Simulation summary

Ruthenium on the indium site (Ru_In) in CuAu-type CuInS₂ (1 in 8) was studied in PBEsol (remark: doubtful), where its total spin moment per cell equals 0.407 μ_B and its max. atomic spin moment ms equals 0.188 μ_B.
A neutral niobium vacancy defect (v_Nb) in Nb1 O8 Sc1 Si2 in I4̄, No. 82 (48-atom cell) was studied in BEEF-vdW, where its total spin moment per cell equals 5 μ_B and its max. atomic spin moment ms equals 0.735 μ_B.
Within HSE06, Pb substituting for Ga (12-fold site) in ZrMnGa5 in P4/mmm (1 in 20) (remark: doubtful) is found to have a total spin moment per cell of 11.1 μ_B.
Neutral platinum on the vanadium site (Pt_V) in a sheet of Pt1 Te6 V2 (27-atom cell) was studied in r2SCAN+D3(BJ) (remark: doubtful), where its total spin moment per cell equals 6.982 μ_B.
A neutral copper interstitial (Cuᵢ) in I1 O6 Pb1 Sc1 in P312, No. 149 (27-atom cell) was studied in r²SCAN, where its total spin moment per cell equals 1 μ_B and its max. atomic spin moment ms equals 0.493 μ_B.
Within r²SCAN, a neutral arsenic vacancy defect (v_As) (site 1 of 2) in As5 Ga6 Sb1 in P31m, No. 157 (36-atom cell) (remark: doubtful) is found to have a total spin moment per cell of 0.250 μ_B and a max. atomic spin moment ms of 0.024 μ_B.
Chromium on the niobium site (Cr_Nb) in ferroelectric LiNbO₃ in R3c, No. 161 (1 in 8) was studied in PBEsol, where its total spin moment per cell equals 0.998 μ_B and its max. atomic spin moment ms equals 0.946 μ_B.
P substituting for Si (site 3 of 6) in Sn3GeSi6 in Cm (1 in 18) was studied in r²SCAN (remark: doubtful), where its total spin moment per cell equals 0.374 μ_B and its max. atomic spin moment ms equals 0.036 μ_B.
Selenium on the bromine site (Se_Br) in Br6 Pb1 Rb4 in R3̄c, No. 167 (8.33% Se) was studied in r2SCAN+rVV10, where its total spin moment per cell equals 1 μ_B and its max. atomic spin moment ms equals 0.404 μ_B.
A neutral Zn-on-Na antisite in post-perovskite NaZnF3 in Cmcm (30-atom cell) was studied in AM05+U (remark: doubtful), where its total spin moment per cell equals 0.481 μ_B and its max. atomic spin moment ms equals 0.181 μ_B.
Within r²SCAN, a neutral vanadium vacancy defect (Va_V) in tavorite-type VPO₄F (28-atom cell) is found to have a total spin moment per cell of 1 μ_B and a max. atomic spin moment ms of 0.274 μ_B.
Within r²SCAN, Re substituting for In in delafossite CuInO2 in R-3m (1 in 7) (remark: doubtful: the moment doesn't fit the electron count, so bands are partly filled on this k-mesh) is found to have a total spin moment per cell of 2.889 μ_B and a max. atomic spin moment ms of 1.747 μ_B.
Bismuth on the vanadium site (Bi_V) (site 2 of 2) in Mo2 S3 Se5 V2 in Pm, No. 6 (1 in 4) was studied in BEEF-vdW (remark: doubtful), where its total spin moment per cell equals 0.977 μ_B.
Within PBEsol, a neutral Ag vacancy in BaTbAgTe3 in Cmcm (36-atom cell) (remark: not the ground state; doubtful) is found to have a total spin moment per cell of 36.25 μ_B and a max. atomic spin moment ms of 5.846 μ_B.
Sulfur on the oxygen site (S_O) in O1 Te1 U1 in P4/nmm, No. 129 (1 in 8) was studied in r²SCAN, where its total spin moment per cell equals 16.06 μ_B and its max. atomic spin moment ms equals 2.076 μ_B.
Selenium on the chlorine site (Se_Cl) (6-fold site) in Cl5 Cs2 Sc1 in P4/mmm, No. 123 (1 in 20) was studied in PBEsol, where its total spin moment per cell equals 1 μ_B and its max. atomic spin moment ms equals 0.312 μ_B.
Nitrogen on the sulfur site (N_S) (site 3 of 5) in In2 Rb4 S5 in P1̄, No. 2 (10% N) was studied in PBEsol, where its total spin moment per cell equals 1 μ_B and its max. atomic spin moment ms equals 0.704 μ_B.
A neutral native oxygen interstitial (Oᵢ) in O6 Ru1 Sc1 Sr2 in C2/m, No. 12 (30-atom cell) was studied in HLE17 (remark: not the ground state), where its total spin moment per cell equals 9 μ_B and its max. atomic spin moment ms equals 2.044 μ_B.
A neutral Cs vacancy in CsHg2InTe4 in I222 (32-atom cell) was studied in r2SCAN+D3(BJ)-ATM, where its total spin moment per cell equals 1 μ_B and its max. atomic spin moment ms equals 0.065 μ_B.
Pb substituting for Na (site 1 of 2) in Na2TlSbI6 in R3 (1 in 8) was studied in LDA (remark: doubtful), where its total spin moment per cell equals 0.382 μ_B and its max. atomic spin moment ms equals 0.033 μ_B.
A neutral bromine vacancy defect (v_Br) (site 2 of 3) in Bi1 Br5 Sr4 in C2/m, No. 12 (30-atom cell) was studied in r2SCAN+D4, where its total spin moment per cell equals 1 μ_B and its max. atomic spin moment ms equals 0.036 μ_B.
Within LDA, germanium on the phosphorus site (Ge_P) (site 2 of 2) in Al1 As4 Ga5 P2 in P3m1, No. 156 (1 in 8) (remark: doubtful) is found to have a total spin moment per cell of 0.000 μ_B and a max. atomic spin moment ms of 0.000 μ_B.
Within HSE06, Ti substituting for Zr in LaZrTe3 in C2/m (1 in 6) is found to have a total spin moment per cell of 1.062 μ_B and a max. atomic spin moment ms of 1.290 μ_B.
Within r²SCAN, rhenium on the titanium site (Re_Ti) in rutile (TiO₂) (1 in 16) is found to have a total spin moment per cell of 3 μ_B.